Simulation summary

1. SrAuP (space group P-6m2, no. 187): HSE density of states within about 0.4 eV of the Fermi level 0.119 states/eV per atom
2. Ta2Pt9Al (space group P4/mmm), Nb substituting for Ta, 1 in 4: WC (remark: doubtful: it includes the strain energy of another functional's geometry) substitution energy 0.17 eV
3. YAl2 (space group I41/amd, no. 141): SOGGA density of states within about 0.4 eV of the Fermi level 0.532 states/eV per atom
4. Cu8In (space group Immm): PET-MAD-S 1.6 (machine-learned potential) bulk modulus 122 GPa